First-principles data

ωB97M-V/SMD//B3LYP-D4 with no outer waters gives [HfCl₂(OH)₂(H₂O)₂] in water (singlet state, distorted octahedral geometry) a Wiberg bond order of the Hf–Cl bond of 0.69, a Wiberg bond index (WBI) between Hf and the hydroxo ligand of 0.95, a smallest Wiberg bond order among the Hf–OH2 bonds of 0.31 and a largest Hf–water Wiberg bond order of 0.32.